DFT results

Formula  Space group  Functional  Volume by a learned potential, on a structure that it relaxed and DFT didn't [Å³ per atom]  Formation energy by a learned potential, on a structure that it relaxed and DFT didn't [eV per atom]  Energy above rivals by a learned potential, on a structure that it relaxed and DFT didn't [meV per atom]
orthorhombic SbBO₄  Cmcm  a learned potential, on a structure that the potential relaxed and DFT didn't  9.71  -1.934  68